Calculations on a substitutional La impurity at the Sr site in Sr$_{2}$SBr$_{2}$ (P-3m1) with the study of a defect in HSE06 (with r2SCAN+rVV10's lattice and size correction) yield a defect acceptor ionization energy E$_{A}$ − E$_{V}$ calculated with HSE06 of 4.46 eV, a HSE06 energy separation between the deepest defect level and the nearest band edge of 0.64 eV and a dopant donor level below the CBM (HSE06) of 0.64 eV.